Task: estimate the BEEF-vdW result for AgGa2Zr (space group P4/mmm, tetragonal).
Answer: density of states within about 0.2 eV of the Fermi energy 0.375 states/eV per atom

Task: estimate the MS1 result for AlFeMnMo (space group P4mm, tetragonal) (+2.4% biaxial strain parallel to (100)).
Answer: density of states within about 0.2 eV of the Fermi energy 0.345 states/eV per atom, average Fermi velocity 2.996 10⁵ m/s, strain energy Es 19.40 meV atom⁻¹ and mean in-plane stress σ∥ (positive = tensile) 10.06 GPa

Q: What does DFT-PBEsol give for EuIr2Ti2 (space group I4/mmm, tetragonal) (fixed CaTi2Ir2 cell)?
A: The density of states within about 0.2 eV of the Fermi energy is 1.403 states/eV per atom, the electron spin polarization in an energy window around EF is 43.05 % and the highest spin magnetic moment among all atomic sites is 6.728 μB.

Task: estimate the N12 result for Hf3InTi (space group Imm2, orthorhombic) (+3% strain along [100], no Poisson relaxation).
Answer: density of states within about 0.2 eV of the Fermi energy 1.303 states/eV per atom, strain energy Es 8.297 meV atom⁻¹ and tension-positive uniaxial stress 4.553 GPa